1. RhPd2, (0001) film, about 14 Å thick ({111} on the underlying cubic axes), with Ni for the outermost Pd: r2SCAN+rVV10 (remark: doubtful) work function Φ 4.38 eV
2. alpha-quartz germanium dioxide: HSE06@PBE calculated smallest valence-to-conduction band gap at the same k-point 5.329 eV; vs experimental value: band gap = 6.6 eV (hexagonal, quartz type)
3. InGaAsSb in Pm, no. 6, neutral V_As (next to 3 Ga and 1 In), 32-atom cell, μ_i = μ_i(pure element): PET-MAD-S 1.6 (machine-learned potential) formation energy 2.56 eV
4. La2Mg5Cd3 in C222, no. 21: DFT (PBEsol) (remark: doubtful: the cell and its end members may not have kept one structure) energy relative to the composition-weighted average of LaCd4 and LaMg4 in their I4/mmm forms -15.49 meV per atom
5. Pb4SSe2Te in C2/m, no. 12: MACE-MPA-0 (machine-learned potential) formation energy -0.52 eV atom⁻¹
6. wurtzite cadmium selenide(11-20), d_slab = 4.3 Å: DFT-LDA conduction band minimum below the vacuum level 4.07 eV; vs experimental value: CdSe (hexagonal, P63mc): electron affinity = 4.95 eV
7. cobalt monogermanide, (100) surface slab, roughly 11 angstroms thick: DFT (PBE) density of states within about 0.2 eV of the Fermi energy 0.733 states/eV per atom
8. delta-hafnium nitride, S_N, dopant: S, 6.25%: DFT (PBE) a-axis lattice constant 4.594 angstrom, average distance from the impurity site to the 6 nearest atoms 2.469 angstrom, lattice volume change on a per-atom basis 3.099 %